Simulation summary

Calculations on monoclinic OsK2I2Cl4 [#12] with r2SCAN+rVV10 yield an energy of formation of -1.20 eV/atom.
Calculations on orthorhombic Ca3LiP2H [#62] with r2SCAN shifted to the HSE06 gap yield a refractive index at 589 nm (along a) of 2.82, a refractive index at 589 nm (along b) of 2.88 and a refractive index at 589 nm (along c) of 2.90.